With HSE06@PBE, we obtain for ordered HfGe0.5Si0.5O4 (I-4) (+1% biaxial strain in the (001) plane) a computed smallest valence-to-conduction band gap at the same k-point of 6.567 eV.

With HSEsol, we obtain for CBr3F3Ge (C2/m) (on the lattice of CCl3F3Ge) an effective mass of electrons of 1.44 m0.

Calculations on PuGe3 (Pm-3m) with mBEEF (remark: not the ground state; doubtful: it includes the strain energy of another functional's geometry) yield a formation energy of -0.43 eV/atom.

With DFT (r2SCAN), we obtain for Zr2Fe3Ni (R-3m) (remark: not the ground state) a DOS near EF (about ±0.2 eV) of 1.096 states/eV per atom, a spin polarization near the Fermi level of -40.31 % and a highest spin moment of any atom of 2.500 Bohr magnetons.

With OFR2, we obtain for MoCo2NiSi5 (Cm) (remark: doubtful: it includes the strain energy of another functional's geometry) a formation energy of -0.40 eV/atom.

With DFT-PBEsol, we obtain for SnSiSe (P4/nmm) a volume of 21.6 Å³ per atom.

Calculations on Ca2ZnSb2 (C2/m) (-1% biaxial strain in the (010) plane) with DFT (r2SCAN) yield a longest Zn bond length in the first coordination shell of 3.115 angstrom and a strain along the (010) plane normal of 0.583 %.

With DFT (LDA), we obtain for PtNiGeSi (P4mm) a volume of 13.5 Å³ per atom.